Task: estimate the PBE result for cubic PbGe (F-43m) (under an applied pressure of 4.5 GPa).
Answer: DOS(EF) 0.147 states/eV per atom

Q: What does PBE+U give for orthorhombic InCuS (Cmme)?
A: The DOS(EF) is 0.164 states/eV per atom.

Task: estimate the PBE result for hexagonal Co2Cu2InAl (P-6m2).
Answer: DOS(EF) 0.525 states/eV per atom, spin polarization around the Fermi energy -18.20 % and largest local magnetic moment (spin contribution) 1.053 μB

Q: What does LDA give for trigonal Ge2InGaTe5 (P3m1)?
A: The DOS(EF) is 0.393 states/eV per atom.

Task: estimate the r²SCAN result for cubic platinum (Im-3m).
Answer: DOS(EF) 0.922 states/eV per atom and mean Fermi velocity ⟨vF⟩ 7.440 10⁵ m/s

Task: estimate the PBE result for tetragonal CrFeZnIn (P4mm) (lattice fixed to that of CrFeZnAl).
Answer: DOS(EF) 0.787 states/eV per atom, mean Fermi velocity ⟨vF⟩ 2.024 10⁵ m/s, spin polarization around the Fermi energy -53.74 % and largest local magnetic moment (spin contribution) 2.483 μB

Task: estimate the PBEsol result for trigonal Ir2TlSi2 (P-3m1).
Answer: DOS(EF) 0.275 states/eV per atom

Q: What does PBE give for TiNbAl6 (P4/mmm)?
A: The DOS(EF) is 0.281 states/eV per atom.

Q: What does PBE give for tetragonal La2RuAlO6 (P4/mmm)?
A: The DOS(EF) is 0.366 states/eV per atom.

Q: What does LDA give for a nanosheet of HgSiS3?
A: The DOS(EF) is 0.353 states/eV per atom.

Task: estimate the LDA result for antiperovskite Fe3NiN (uniaxial strain ε = +1.5% along [110]).
Answer: DOS(EF) 1.418 states/eV per atom, spin polarization around the Fermi energy -42.33 % and largest local magnetic moment (spin contribution) 1.832 μB

Task: estimate the PBEsol result for trigonal Ba2TiNbSe6 (P-3m1) (remark: doubtful).
Answer: DOS(EF) 0.143 states/eV per atom

Task: estimate the RPBE result for hexagonal ordered Ta0.5Nb0.5C (P-6m2) (under an applied pressure of 3 GPa).
Answer: DOS(EF) 0.372 states/eV per atom and mean Fermi velocity ⟨vF⟩ 5.324 10⁵ m/s

Task: estimate the WC result for orthorhombic Ni2Ag3Cu2Ga (Pmmm) (under an applied pressure of 12 GPa).
Answer: DOS(EF) 0.276 states/eV per atom

Q: What does PW91 give for SnSi3 (R3m) (on the lattice of GeSi3)?
A: The DOS(EF) is 0.058 states/eV per atom.

Task: estimate the LDA result for tetragonal SnPbGe2 (P-4m2) (uniaxial strain ε = -3% along [001]) (remark: doubtful: the k-mesh, or the interpolation on it, may be too coarse).
Answer: DOS(EF) 0.128 states/eV per atom

Q: What does r²SCAN give for gamma′-Fe4C?
A: The DOS(EF) is 0.652 states/eV per atom, the spin polarization around the Fermi energy is -61.94 % and the largest local magnetic moment (spin contribution) is 3.130 μB.

Q: What does revPBE+D3(BJ) give for monoclinic CdCu3O4 (Pm) (under an applied pressure of 10 GPa)?
A: The DOS(EF) is 0.527 states/eV per atom.

Task: estimate the PBE result for cubic zirconium(III) nitride (Fm-3m) (lattice fixed to that of NbN) (remark: doubtful).
Answer: DOS(EF) 0.303 states/eV per atom and mean Fermi velocity ⟨vF⟩ 11.03 10⁵ m/s

Task: estimate the PBEsol result for TiSe2 (P42/nmc) (at 4 GPa).
Answer: DOS(EF) 0.119 states/eV per atom

Q: What does optB88-vdW give for tetragonal Mn6AuGaC2 (P4/mmm) ((100) in-plane biaxial strain of +0.5%)?
A: The DOS(EF) is 0.697 states/eV per atom, the spin polarization around the Fermi energy is -44.32 % and the largest local magnetic moment (spin contribution) is 2.977 μB.

Task: estimate the r²SCAN result for orthorhombic MgCoAu (Amm2) (under an applied pressure of 5 GPa).
Answer: DOS(EF) 0.480 states/eV per atom, spin polarization around the Fermi energy -37.11 % and largest local magnetic moment (spin contribution) 1.871 μB

Task: estimate the r2SCAN+rVV10 result for tetragonal tin(II) oxide ((001) in-plane biaxial strain of -1.5%).
Answer: DOS(EF) 0.020 states/eV per atom

Q: What does LDA give for rhombohedral rhenium ditelluride (R3m) (under an applied pressure of 1.5 GPa)?
A: The DOS(EF) is 0.887 states/eV per atom and the mean Fermi velocity ⟨vF⟩ is 2.284 10⁵ m/s.

Q: What does LDA give for C54 niobium disilicide?
A: The DOS(EF) is 0.331 states/eV per atom.

Q: What does r2SCAN+rVV10 give for orthorhombic TiTaGe2 (Amm2)?
A: The DOS(EF) is 0.390 states/eV per atom and the mean Fermi velocity ⟨vF⟩ is 7.063 10⁵ m/s.

Q: What does PBE give for Heusler MgNi2In ((001) in-plane biaxial strain of +1.5%)?
A: The DOS(EF) is 0.611 states/eV per atom, the mean Fermi velocity ⟨vF⟩ is 5.707 10⁵ m/s, the strain energy is 1.310 meV per atom and the average in-plane stress (tensile positive) is 1.075 GPa.

Task: estimate the BLYP result for WC-type vanadium(III) nitride (P-6m2) (under an applied pressure of 9 GPa).
Answer: DOS(EF) 0.161 states/eV per atom and ΔH relative to the NaCl-type structure -169.2 meV per atom

Task: estimate the r²SCAN result for hexagonal gallium monoarsenide (P63/mmc) (under an applied pressure of 4 GPa).
Answer: DOS(EF) 0.362 states/eV per atom

Q: What does r2SCAN+rVV10 give for hexagonal CoBN2 (P-6m2) (lattice fixed to that of FeBN2)?
A: The DOS(EF) is 0.365 states/eV per atom and the mean Fermi velocity ⟨vF⟩ is 5.926 10⁵ m/s.

Task: estimate the rVV10 result for tetragonal gallium(III) antimonide (I4mm) (under an applied pressure of 1.5 GPa).
Answer: DOS(EF) 0.574 states/eV per atom and mean Fermi velocity ⟨vF⟩ 8.027 10⁵ m/s

Task: estimate the PBEsol result for rhombohedral TiV3O6 (R3).
Answer: DOS(EF) 0.578 states/eV per atom, spin polarization around the Fermi energy 38.21 % and largest local magnetic moment (spin contribution) 1.209 μB